First-principles data

platinum (Pt) (Fm3̄m, No. 225)
functional: DFT (PBEsol)
remark: not checked against measurements
ballistic conductance per cross-sectional area of the bulk crystal for [100] transport at room temperature: 2.19 ×10¹⁵ S/m²

gas-phase dissociative ionization e⁻ + Ru(EtCp)Et(CO)2 → Ru(EtCp)(CO)2⁺ (rearranged) + C2H5 + 2 e⁻
functional: PBE0-D3(BJ)//ωB97X-D3(BJ)
remark: not checked against measurements
reaction threshold energy from thermochemistry at 0 K: 8.79 eV

gallium nitride (GaN), magnesium incorporated on the gallium sublattice (Mg_{Ga}), 1E20 defects/cc, defect charge -1, free-carrier scattering off
functional: r2SCAN + T-matrix and Boltzmann transport
remark: this method missed its lab check on dopants that give free carriers; the defect's scattering is probably a little low
mean phonon-defect scattering rate at 1 THz (force-constant perturbation only): 0.018 ns⁻¹
mean phonon-defect scattering rate at 1.5 THz (force-constant perturbation only): 0.090 ns⁻¹
mean phonon-defect scattering rate at 2 THz (force-constant perturbation only): 0.29 ns⁻¹
mean phonon-defect scattering rate at 3 THz (force-constant perturbation only): 1.7 ns⁻¹
mean phonon-defect scattering rate at 4 THz (force-constant perturbation only): 11 ns⁻¹
mean phonon-defect scattering rate at 6 THz (force-constant perturbation only): 13 ns⁻¹

diffusion of the Al interstitial or interstitialcy along the Σ7 (321)[-111] symmetric tilt grain boundary in diamond-cubic Si, defect charge state +1
functional: r2SCAN meta-GGA
remark: not checked against measurements; no finite-size charge correction; not relaxed in its magnetic state
lowest-direction migration energy relative to bulk: -0.37 eV

ruthenium (Ru) (P6₃/mmc, No. 194), cleavage along a (0001) plane doped with Ca at Ru sites, Γ_Ca = 3.95 nm⁻² (1 per 4 primitive 2D cells), cell charge q = 0, cleaved between atomic planes spaced by 2.13 Å
functional: PBEsol on rescaled r2SCAN geometries
remark: not checked against measurements
change in unrelaxed cleavage energy per Ca atom with respect to the pristine crystal: -1.62 eV
critical stress σc for rigid cleavage, estimated at the r²SCAN peak-stress opening: 34.0 GPa
relative change in maximum cleavage stress with respect to the pristine crystal, estimated at the separation where the r²SCAN traction peaks: -19.3 %

a Si dangling bond (backed by two C and one N) near the interface of nitrided SiO2 on 4H-SiC(11-20), 0.6 Å into the 4H-SiC from interface 1, total charge 0, reaction: Si• + H2O → Si-OH + H
functional: RPBE
remark: one path at one site in one model; an end point may not be fully relaxed; more than one step, with one saddle converged; not checked against measurements
forward activation energy: 0.89 eV

amorphous Al2O3 with 7.2 OH per nm², surface O atom (bonded to 3 Al; accepting an H bond from O; 2.9 Å below the adsorbate-free surface's top heavy atom) beside intact adsorbed SiCl2, coverage 0.90 per nm²
functional: r2SCAN+rVV10
remark: one small patch, and a learned potential made the glass; the surface is metastable, as it has a lower form; at best metastable, as a reacted form is lower; a bond of the surface opens
minimum bond distance r_min(O–Al): 1.78 Å
distance from O to its farthest bonded Al neighbor: 1.91 Å
r(H···A) as hydrogen-bond acceptor from O–H: 1.74 Å

amorphous In2O3, O atom (bonded to 4 In at 2.12 to 2.40 Å), defect-free, quenched sample 1
functional: HSE06 on r2SCAN geometries
remark: such values missed their lab check; a learned potential made the glass; the sign means little, as η is near 1
¹⁷O quadrupolar coupling constant C_Q: -2.00 MHz